Calculated properties

Task: estimate the rVV10 result for Br2 Cl9 Ru4 Se1 in No. 1 (middle impurity pair) (remark: doubtful: the reference from which the result counts may be unsound).
Answer: binding energy E_b of the defect pair (negative for attraction) -0.063 eV

Q: What does HSE06 hybrid DFT give for As1 Bi5 Pd6 Sb2 in No. 1 (middle impurity pair) (remark: doubtful: it includes the strain energy of another functional's geometry)?
A: The binding energy E_b of the defect pair (negative for attraction) is -0.201 eV.

Q: What does r2SCAN meta-GGA give for Cd5 Hg1 Sb1 Se5 in No. 146 (distant pair)?
A: The binding energy E_b of the defect pair (negative for attraction) is -0.035 eV.

Task: estimate the SOGGA11 result for strontium copper silver arsenide (Sr2Cu7AgAs4) in No. 12 (near configuration) (remark: doubtful: it includes the strain energy of another functional's geometry).
Answer: binding energy E_b of the defect pair (negative for attraction) 0.014 eV

Q: What does HSE06 hybrid DFT give for Ir4Rh2Co2Al7Ga in C2/m (close pair) (remark: doubtful: it includes the strain energy of another functional's geometry)?
A: The binding energy E_b of the defect pair (negative for attraction) is -0.002 eV.

Task: estimate the r2SCAN meta-GGA result for intermetallic Na9Li6Mg in No. 160 (near configuration) (remark: doubtful: it includes the strain energy of another functional's geometry).
Answer: binding energy E_b of the defect pair (negative for attraction) -0.367 eV

Q: What does SOGGA11 give for intermetallic Nb11ReAl4 in No. 9 (distant pair) (remark: doubtful: it includes the strain energy of another functional's geometry)?
A: The binding energy E_b of the defect pair (negative for attraction) is -0.040 eV.

Q: What does PET-OMAD-S (machine-learned potential) give for Nb9 S8 Se1 in No. 9 (middle impurity pair)?
A: The binding energy E_b of the defect pair (negative for attraction) is 0.059 eV.

Task: estimate the DFT (PBEsol) result for P1 Pb6 Sn1 Te6 in No. 1 (near configuration) (remark: doubtful).
Answer: binding energy E_b of the defect pair (negative for attraction) 0.136 eV

Task: estimate the r2SCAN meta-GGA result for intermetallic Be7FeCu8 in No. 227 (distant pair) (remark: doubtful).
Answer: binding energy E_b of the defect pair (negative for attraction) 0.209 eV

Task: estimate the DFT (PBEsol) result for Bi1 Sc7 Se2 Te2 in No. 1 (distant pair) (remark: doubtful: the cells may differ in a second way, such as a distortion that only some of them made, so their differences needn't come from the stated change).
Answer: binding energy E_b of the defect pair (negative for attraction) -2.032 eV

Task: estimate the AM05 result for Al1 S5 Te3 Zn7 in No. 1 (near configuration) (remark: doubtful: it includes the strain energy of another functional's geometry).
Answer: binding energy E_b of the defect pair (negative for attraction) -0.803 eV

Q: What does r2SCAN+SOC give for sodium mercury sulfide (NaHg5S6) in No. 1 (distant pair) (remark: doubtful: it includes the strain energy of another functional's geometry)?
A: The binding energy E_b of the defect pair (negative for attraction) is -0.354 eV.

Q: What does DFT-LDA give for InAlGa6Sb8 in Pm (middle pair) (remark: doubtful: it includes the strain energy of another functional's geometry)?
A: The binding energy E_b of the defect pair (negative for attraction) is 0.007 eV.

Task: estimate the HSE06 hybrid DFT result for Cu4 Hg2 I1 Sn2 Te7 in No. 8 (distant pair) (remark: doubtful: it includes the strain energy of another functional's geometry).
Answer: binding energy E_b of the defect pair (negative for attraction) -0.294 eV

Q: What does HSEsol give for intermetallic Ta4Co7IrAl4 in No. 227 (distant pair) (remark: doubtful: it includes the strain energy of another functional's geometry)?
A: The binding energy E_b of the defect pair (negative for attraction) is -0.051 eV.

Task: estimate the HSE06 hybrid DFT result for F16 Rb6 S2 Zr3 in No. 1 (middle impurity pair) (remark: doubtful: it includes the strain energy of another functional's geometry).
Answer: binding energy E_b of the defect pair (negative for attraction) -3.085 eV

Q: What does HSE06 hybrid DFT give for Br1 N7 Zr6 in No. 146 (middle impurity pair) (remark: doubtful: it includes the strain energy of another functional's geometry)?
A: The binding energy E_b of the defect pair (negative for attraction) is -4.310 eV.

Task: estimate the DFT-LDA result for Al9 Ga15 P2 S10 Se12 in No. 8 (distant pair) (remark: doubtful: it includes the strain energy of another functional's geometry).
Answer: binding energy E_b of the defect pair (negative for attraction) -0.254 eV

Task: estimate the PET-OMAD-S (machine-learned potential) result for As1 N5 Ta1 Zr5 in No. 1 (middle impurity pair) (remark: doubtful: the cells may differ in a second way, such as a distortion that only some of them made, so their differences needn't come from the stated change).
Answer: binding energy E_b of the defect pair (negative for attraction) -0.942 eV

Task: estimate the DFT-LDA result for O7 P1 Sn2 Sr4 in No. 8 (middle impurity pair) (remark: doubtful: it includes the strain energy of another functional's geometry).
Answer: binding energy E_b of the defect pair (negative for attraction) -3.801 eV

Task: estimate the PET-OMat-S (machine-learned potential) result for magnesium titanium bismuth oxide (Mg3Ti5BiO15) in No. 1 (near configuration).
Answer: binding energy E_b of the defect pair (negative for attraction) -0.497 eV

Task: estimate the BEEF-vdW result for GaAl5GeBN8 in Fmm2 (far pair) (remark: doubtful: it includes the strain energy of another functional's geometry).
Answer: binding energy E_b of the defect pair (negative for attraction) -0.804 eV

Task: estimate the HSE06 hybrid DFT result for Nb12Al13Co in P2/m (far pair) (remark: doubtful: it includes the strain energy of another functional's geometry).
Answer: binding energy E_b of the defect pair (negative for attraction) 0.252 eV